Computed values

* intermetallic Eu2CuZn [R3m]: rVV10 (remark: doubtful) density of states N(E) averaged over approximately EF ± 0.2 eV 1.446 states/eV per atom
* Ru2Pt3 [R-3m], +2.4% biaxial strain in the (0001) plane, other dimensions held: BEEF-vdW density of states N(E) averaged over approximately EF ± 0.2 eV 1.250 states/eV per atom, E_strain 30.39 meV atom⁻¹, average in-plane stress (tensile positive) 12.49 GPa